Computed values

LDA predicts that the (110) surface of HfTiN2 (space group P4/mmm) (6.5 Å film) has a mean NN distance of 2.107 Å, a film thickness (nucleus to nucleus) of 4.490 Å and a closest atom–atom distance of 1.984 Å.
rev-vdW-DF2 predicts that a 2D sheet of PbBi₂Te₄ (space group R3m) (layer number N = 1) has a mean NN distance of 3.093 Å, a thickness d from the bottommost to the topmost atom of 11.71 Å and an a-axis lattice constant of 4.420 Å.
PBEsol predicts that a (100)-oriented surface of YFeNiSi₂ (space group I-4m2) (thickness t = 5.8 Å) (remark: doubtful) has a mean NN distance of 2.369 Å, a film thickness (nucleus to nucleus) of 4.093 Å and a closest atom–atom distance of 2.195 Å.
r2SCAN gives a (11-20)-oriented surface of wurtzite aluminum antimonide (thickness t = 10.9 Å) a mean NN distance of 2.654 Å, a film thickness (nucleus to nucleus) of 9.160 Å and a closest atom–atom distance of 2.622 Å.
PBE+D3(BJ) gives a 2D sheet of HfSn₂S₅Se (space group Cm) (layer number N = 1) a mean NN distance of 2.569 Å, a thickness d from the bottommost to the topmost atom of 3.115 Å, an a-axis lattice constant of 3.672 Å and a length of lattice vector b of 19.15 Å.
PBEsol gives a (110)-oriented surface of WGeSi (space group I4mm) (thickness t = 6.9 Å) a mean NN distance of 2.541 Å, a film thickness (nucleus to nucleus) of 5.013 Å and a closest atom–atom distance of 2.485 Å.
PBE gives a (101)-oriented surface of L10 AgAu (thickness t = 9.6 Å) a mean NN distance of 2.904 Å, a film thickness (nucleus to nucleus) of 7.227 Å and a closest atom–atom distance of 2.889 Å.
PBE predicts that a 2D sheet of In₃AlGa₂Se₆ has a mean NN distance of 2.576 Å, a thickness d from the bottommost to the topmost atom of 5.136 Å, an a-axis lattice constant of 6.819 Å, a mean separation ⟨d⟩ between gallium and its 4 closest neighbors of 2.582 Å and a mean separation ⟨d⟩ between aluminum and its 4 closest neighbors of 2.536 Å.
PBE predicts that a (110)-oriented surface of CsCl-type CoTi (thickness t = 8.4 Å) has a mean NN distance of 2.481 Å, a film thickness (nucleus to nucleus) of 6.446 Å and a closest atom–atom distance of 2.381 Å.
LDA gives the (111) surface of cuprite-type Ag2O (space group Pn-3m) (5.4 Å film) a mean NN distance of 2.019 Å, a film thickness (nucleus to nucleus) of 4.089 Å and a closest atom–atom distance of 1.993 Å.
r2SCAN predicts that a (001)-oriented surface of lead(II) fluoride (PbF₂) (space group P4₁2₁2) (thickness t = 12.1 Å) has a mean NN distance of 2.288 Å, a film thickness (nucleus to nucleus) of 10.66 Å and a closest atom–atom distance of 2.257 Å.
PBE+D3(BJ) gives a 2D sheet of 1T-hafnium disulphide (4 monolayers) a mean NN distance of 2.537 Å, a thickness d from the bottommost to the topmost atom of 20.19 Å and a mean spacing of neighbouring layers of 5.760 Å.